Computed values

Calculations on gaseous GeH3(OMe)⁺ (doublet, cation of: methoxygermane) with ωB97X-D3(BJ) yield a germanium–hydrogen distance (centre to ligand) of 1.518 angstrom, a r(Ge-O) of 1.953 angstrom, a H-Ge-H bond angle (min.) of 117 °, a largest ∠H–Ge–H of 118 °, a narrowest H–Ge–O angle of 98 ° and a maximum bond angle θ(H-Ge-O) of 102 °. Calculations on the transition state in the aqueous cleavage of the Ge-H bond of GeH(GeH3)2-H (a cluster model of germanium) by HF2⁻ (3 further explicit waters, etchant at 1 mol/L, direct path with no adduct; at this point: Ge-F forms, Ge-H breaks and H transfer) with B3LYP-D4/C-PCM yield a d(Ge–H) for the bond to the leaving group of 1.956 angstrom, an abs(ν_imag) of 536 cm⁻¹, an interatomic distance r(Ge-F) for the developing bond of 1.997 angstrom and an entering group–reaction centre–leaving group angle of 175 °. Calculations on gaseous GeH2I2⁻ (doublet, anion of: diiodogermane) with ωB97X-D3(BJ) yield a germanium–hydrogen distance (centre to ligand) of 1.555 angstrom, a germanium–iodine distance (centre to ligand) of 2.741 angstrom, a ∠H–Ge–H of 105 °, a H–Ge–I angle of 98 ° and a ∠I–Ge–I of 154 °. With B3LYP-D4/C-PCM, we obtain for the second transition state in the aqueous cleavage of the Ge-H bond of Ge(SiH3)F2-H (a cluster model of SiGe) by HF2⁻ (3 further explicit waters, etchant at 1 mol/L, associative path; at this point: Ge-F forms and 2 H transfers) a d(Ge–H) for the bond to the leaving group of 1.534 angstrom, an abs(ν_imag) of 414 cm⁻¹, an interatomic distance r(Ge-F) for the developing bond of 2.130 angstrom and an entering group–reaction centre–leaving group angle of 84 °. With ωB97X-D3(BJ), we obtain for gaseous GeH2(NMe2) (name: (dimethylamido)dihydridogermanium) a germanium–hydrogen distance (centre to ligand) of 1.551 angstrom, a r(Ge-N) of 1.834 angstrom, a ∠H–Ge–H of 110 ° and a H–Ge–N angle of 105 °. With B3LYP-D4/C-PCM, we obtain for the transition state in the aqueous cleavage of the Ge-H bond of Ge(GeH3)2(SiH3)-H (a cluster model of SiGe) by HF2⁻ (3 further explicit waters, etchant at 1 mol/L, direct path with no adduct; at this point: Ge-F forms, Ge-H breaks and H transfer) a d(Ge–H) for the bond to the leaving group of 1.938 angstrom, an abs(ν_imag) of 342 cm⁻¹, an interatomic distance r(Ge-F) for the developing bond of 2.015 angstrom and an entering group–reaction centre–leaving group angle of 176 °. Calculations on gaseous GeH(NH2)3⁺ (doublet, cation of: triaminogermane) with ωB97X-D3(BJ) yield a germanium–hydrogen distance (centre to ligand) of 1.510 angstrom, a shortest distance from the central germanium atom to a ligand nitrogen atom of 1.763 angstrom, a largest Ge–N separation between centre and ligand of 1.865 angstrom, a narrowest H–Ge–N angle of 112 °, a maximum bond angle θ(H-Ge-N) of 118 ° and a N-Ge-N bond angle (min.) of 85 °. With B3LYP-D4/C-PCM, we obtain for the transition state in the aqueous cleavage of the Ge-H bond of GeH(GeH3)2-H (a cluster model of germanium) by HF with acetic acid (3 further explicit waters, etchant at 1 mol/L, its parts already together, direct path with no adduct; at this point: Ge-F forms, Ge-H breaks and 5 H transfers) a d(Ge–H) for the bond to the leaving group of 1.813 angstrom, an abs(ν_imag) of 1072 cm⁻¹, an interatomic distance r(Ge-F) for the developing bond of 2.074 angstrom and an entering group–reaction centre–leaving group angle of 175 °. With B3LYP-D4/C-PCM, we obtain for the transition state in the aqueous cleavage of the Ge-H bond of GeH2(SiH3)-H (a cluster model of SiGe) by water (3 further explicit waters, in pure water, direct path with no adduct; at this point: Ge-O forms, Ge-H breaks and 4 H transfers) a d(Ge–H) for the bond to the leaving group of 1.805 angstrom, an abs(ν_imag) of 330 cm⁻¹, an interatomic distance r(Ge-O) for the developing bond of 2.079 angstrom and an entering group–reaction centre–leaving group angle of 172 °. With B3LYP-D4/C-PCM, we obtain for the transition state in the aqueous cleavage of the Ge-H bond of GeH(GeH3)2-H (a cluster model of germanium) by HF (1 further explicit water, etchant at 1 mol/L, direct path with no adduct; at this point: Ge-F forms, Ge-H breaks and H transfer) a d(Ge–H) for the bond to the leaving group of 2.153 angstrom and an abs(ν_imag) of 394 cm⁻¹. With B3LYP-D4/C-PCM, we obtain for the second transition state in the aqueous cleavage of the Ge-H bond of GeH(GeH3)2-H (a cluster model of germanium) by NH3 (3 further explicit waters, etchant at 1 mol/L, direct path with no adduct; at this point: 2 H transfers) a d(Ge–H) for the bond to the leaving group of 3.768 angstrom and an abs(ν_imag) of 1359 cm⁻¹. With B3LYP-D4/C-PCM, we obtain for the transition state in the aqueous oxidation of the Ge-H bond of GeH2(GeH3)-H (a cluster model of germanium) by H2O2 (3 further explicit waters, etchant at 1 mol/L, one-step oxidation; at this point: Ge-O forms, H-O forms, Ge-H breaks, O-O breaks and 4 H transfers) a d(Ge–H) for the bond to the leaving group of 1.673 angstrom, an abs(ν_imag) of 858 cm⁻¹, an interatomic distance r(Ge-O) for the developing bond of 2.946 angstrom and an entering group–reaction centre–leaving group angle of 8 °. Calculations on the first transition state in the aqueous cleavage of the Ge-H bond of Ge(SiH3)2(OH)-H (a cluster model of SiGe) by HF (3 further explicit waters, etchant at 1 mol/L, associative path; at this point: Ge-F forms and 4 H transfers) with B3LYP-D4/C-PCM yield a d(Ge–H) for the bond to the leaving group of 1.534 angstrom, an abs(ν_imag) of 501 cm⁻¹, an interatomic distance r(Ge-F) for the developing bond of 2.245 angstrom and an entering group–reaction centre–leaving group angle of 82 °. With B3LYP-D4/C-PCM, we obtain for the first intermediate in the aqueous cleavage of the Ge-H bond of Ge(GeH3)F2-H (a cluster model of germanium) by HF2⁻ (3 further explicit waters, etchant at 1 mol/L, associative path; at this point: adduct) a d(Ge–H) for the bond to the leaving group of 1.533 angstrom. Calculations on gaseous GeH2I⁺ (singlet, cation of: iodogermyl radical) with ωB97X-D3(BJ) yield a germanium–hydrogen distance (centre to ligand) of 1.519 angstrom, a r(Ge-I) of 2.361 angstrom, a ∠H–Ge–H of 122 ° and a H–Ge–I angle of 119 °. With B3LYP-D4/C-PCM, we obtain for the second transition state in the aqueous cleavage of the Ge-H bond of Ge(OH)3-H by HF (3 further explicit waters, etchant at 1 mol/L, associative path; at this point: Ge-H breaks and H transfer) a d(Ge–H) for the bond to the leaving group of 1.858 angstrom and an abs(ν_imag) of 389 cm⁻¹. With B3LYP-D4/C-PCM, we obtain for the second transition state in the aqueous oxidation of the Ge-H bond of Ge(GeH3)(OH)2-H (a cluster model of germanium) by HO2⁻ (3 further explicit waters, etchant at 1 mol/L, multistep oxidation; at this point: H-O forms, Ge-H breaks and O-O breaks) a d(Ge–H) for the bond to the leaving group of 1.669 angstrom and an abs(ν_imag) of 799 cm⁻¹. Calculations on gaseous GeHBr (name: bromogermylene) with ωB97X-D3(BJ) yield a r(Ge-H) of 1.589 angstrom, a r(Ge-Br) of 2.325 angstrom and a Br–Ge–H angle of 94 °. Calculations on gaseous GeH2(vinyl)⁻ (singlet, anion of: dihydrido(vinyl)germanium) with ωB97X-D3(BJ) yield a germanium–hydrogen distance (centre to ligand) of 1.604 angstrom, a germanium–carbon distance (centre to ligand) of 2.011 angstrom, a narrowest C–Ge–H angle of 95 °, a maximum bond angle θ(C-Ge-H) of 96 ° and a ∠H–Ge–H of 95 °. Calculations on gaseous GeH2(tBu) (name: (tert-butyl)dihydridogermanium) with ωB97X-D3(BJ) yield a germanium–hydrogen distance (centre to ligand) of 1.551 angstrom, a germanium–carbon distance (centre to ligand) of 1.981 angstrom, a C–Ge–H angle of 110 ° and a ∠H–Ge–H of 109 °. With B3LYP-D4/C-PCM, we obtain for the third transition state in the aqueous cleavage of the Ge-H bond of Ge(OH)3-H by OH⁻ (3 further explicit waters, etchant at 1 mol/L, associative path; at this point: H transfer) a d(Ge–H) for the bond to the leaving group of 3.343 angstrom and an abs(ν_imag) of 1216 cm⁻¹. Calculations on the second transition state in the aqueous cleavage of the Ge-H bond of Ge(GeH3)(OH)2-H (a cluster model of germanium) by HF2⁻ (3 further explicit waters, etchant at 1 mol/L, associative path; at this point: Ge-H breaks and H transfer) with B3LYP-D4/C-PCM yield a d(Ge–H) for the bond to the leaving group of 1.954 angstrom and an abs(ν_imag) of 462 cm⁻¹. Calculations on gaseous GeHMeCl (name: chlorohydrido(methyl)germanium) with ωB97X-D3(BJ) yield a germanium–hydrogen distance (centre to ligand) of 1.548 angstrom, a r(Ge-C) of 1.954 angstrom, a r(Ge-Cl) of 2.164 angstrom, a C–Ge–Cl angle of 106 °, a C–Ge–H angle of 113 ° and a Cl–Ge–H angle of 106 °. With ωB97X-D3(BJ), we obtain for gaseous GeH(OH)⁺ (doublet, cation of: hydrido(hydroxo)germanium) a germanium–hydrogen distance (centre to ligand) of 1.569 angstrom, a r(Ge-O) of 1.701 angstrom and a H–Ge–O angle of 110 °.